DFT results

Crystal  Space group  System  Functional  Result
orthorhombic PtCo5WTi  Pmm2  -  r2SCAN meta-GGA  density of states within about 0.2 eV of the Fermi energy 0.802 states/eV per atom; G_VRH 155.8 GPa; Young's modulus E in the Hill approximation 392.0 GPa; Poisson's ratio from the Hill-averaged bulk and shear moduli 0.258; polycrystalline longitudinal elastic wave velocity vl 6.153 km/s; transverse acoustic velocity vT in polycrystalline form 3.514 km/s
tetragonal PdCo2Si2  P4/mbm  -  r2SCAN meta-GGA  density of states within about 0.2 eV of the Fermi energy 0.516 states/eV per atom
tetragonal CrPbS2  P4/nmm  -  DFT-LDA  density of states within about 0.2 eV of the Fermi energy 0.535 states/eV per atom; spin polarisation of the electronic states near the Fermi level -0.45 %; maximum local spin moment 2.503 μB
monoclinic PbInHg  C2/m  -  WC  density of states within about 0.2 eV of the Fermi energy 0.450 states/eV per atom
tetragonal BiSc4Te2Se  I4/mmm  -  r2SCAN meta-GGA  density of states within about 0.2 eV of the Fermi energy 0.545 states/eV per atom
tetragonal AlFe3Mo2  P4/mmm  -  r2SCAN meta-GGA  density of states within about 0.2 eV of the Fermi energy 0.705 states/eV per atom; spin polarisation of the electronic states near the Fermi level 51.08 %; maximum local spin moment 2.290 μB
monoclinic NbMgSr2O6  C2/m  -  DFT (PBEsol)  density of states within about 0.2 eV of the Fermi energy 0.717 states/eV per atom
orthorhombic PdAg2Ba  Cmcm  -  vdW-DF-cx  density of states within about 0.2 eV of the Fermi energy 0.364 states/eV per atom
CoFePI  -  2D form, in-plane strain: +3%, biaxial  optB88-vdW  density of states within about 0.2 eV of the Fermi energy 0.855 states/eV per atom
tetragonal RuPdCaGe2  I-4m2  -  OFR2  density of states within about 0.2 eV of the Fermi energy 0.339 states/eV per atom
trigonal Pt2TiSSe5  P3m1  +1% equibiaxial strain in (0001)  DFT-LDA  density of states within about 0.2 eV of the Fermi energy 0.236 states/eV per atom
trigonal BiInAg3Ni  P3m1  -  DFT (PBEsol)  density of states within about 0.2 eV of the Fermi energy 0.418 states/eV per atom
Sn2ZrS4Te2  P-3m1  at 8 GPa  r2SCAN+rVV10  density of states within about 0.2 eV of the Fermi energy 0.285 states/eV per atom
orthorhombic IrMo3Ta4  Pmmm  +2.4% equibiaxial strain in (001)  HSE06 hybrid DFT  density of states within about 0.2 eV of the Fermi energy 0.492 states/eV per atom; E(ε) − E(0) 20.07 meV atom⁻¹; half-trace of the in-plane stress tensor (compression negative) 7.603 GPa
UCoGa  P-62m  +2.4% biaxial strain in the (0001) plane  DFT (PBEsol)  density of states within about 0.2 eV of the Fermi energy 1.466 states/eV per atom; spin polarisation of the electronic states near the Fermi level 56.62 %; maximum local spin moment 1.118 μB; E(ε) − E(0) 9.357 meV atom⁻¹; half-trace of the in-plane stress tensor (compression negative) 3.567 GPa
TiPd2Ag4  C2/m  -0.5% uniaxial strain along [010]  BLYP  density of states within about 0.2 eV of the Fermi energy 0.462 states/eV per atom
tetragonal GaCoGe  P4/nmm  -  DFT (PBEsol)  density of states within about 0.2 eV of the Fermi energy 0.416 states/eV per atom; spin polarisation of the electronic states near the Fermi level 21.92 %; G_VRH 75.58 GPa; Young's modulus E in the Hill approximation 191.3 GPa; C11 216.4 GPa; C12 78.93 GPa
hexagonal lutetium  P6_3/mmc  +0.75% strain applied along the [11-20] axis  r2SCAN+rVV10  density of states within about 0.2 eV of the Fermi energy 1.644 states/eV per atom; mean Fermi speed 3.046 10⁵ m/s
Sr2IrInO6  C2/m  +1.5% biaxial strain in the (001) plane  optB88-vdW  density of states within about 0.2 eV of the Fermi energy 0.502 states/eV per atom; spin polarisation of the electronic states near the Fermi level -78.18 %; maximum local spin moment 1.039 μB
tetragonal Ag2Pt5V  I4/mmm  -  DFT (PBEsol)  density of states within about 0.2 eV of the Fermi energy 1.066 states/eV per atom; G_VRH 79.73 GPa; Young's modulus E in the Hill approximation 213.6 GPa; C11 311.8 GPa; C12 189.7 GPa; C13 178.3 GPa
rhombohedral Mo2V3  R-3m  -  BEEF-vdW  density of states within about 0.2 eV of the Fermi energy 0.929 states/eV per atom
A15 SnV3  -  -  HSE06 hybrid DFT  density of states within about 0.2 eV of the Fermi energy 0.806 states/eV per atom
PdCuAsO  P4/nmm  +1.5% biaxial strain in the (001) plane  MS-B86bl  density of states within about 0.2 eV of the Fermi energy 0.533 states/eV per atom
ZrCo5  F-43m  -2.4% uniaxial strain along [111]  DFT (PBEsol)  density of states within about 0.2 eV of the Fermi energy 1.291 states/eV per atom; spin polarisation of the electronic states near the Fermi level -70.44 %; maximum local spin moment 1.651 μB; E_MCA (positive: easy axis, negative: easy plane) -0.044 meV atom⁻¹; MAE density (easy axis if positive) -0.588 MJ/m³; M_orb for the most magnetic atomic species 0.071 μB